Calculations on a zinc dopant on an indium site in In$_4$NiPd (Fmmm) (1 in 16) with r²SCAN yield an energy of substitution of 0.2 eV. With MS-PBEl, we obtain for a substitutional nitrogen impurity in simple hexagonal graphite (C) (1 in 36) (remark: doubtful: it includes the strain energy of another functional's geometry) an energy of substitution of 1.4 eV. Calculations on a boron dopant on a carbon site in ZnTi$_3$CN (P-3m1) (1 in 8) with HSE06 yield an energy of substitution of 1.5 eV. With r²SCAN, we obtain for a tin dopant on a gallium site (site 3 of 3) in Ga$_4$ZnCu$_3$Ca$_2$ (P-4m2) (1 in 16) (remark: doubtful: the cells may differ in a second way, such as a distortion that only some of them made, so their differences needn't come from the stated change) an energy of substitution of 0.0 eV.